DFT results

Au1 Ir1 Mn2 in P4/nmm, no. 129 / r²SCAN / cell volume per atom 15.0 Å3/atom
Ge2 P1 Si9 Zr6 in P$\bar{1}$, no. 2 / r²SCAN / cell volume per atom 17.0 Å3/atom
Cs1 In2 Sc3 Se6 in P$\bar{1}$, no. 2 / r²SCAN / cell volume per atom 29.3 Å3/atom
La2 Li1 Ni1 O6 in R$\bar{3}$, no. 148 / r²SCAN / cell volume per atom 11.1 Å3/atom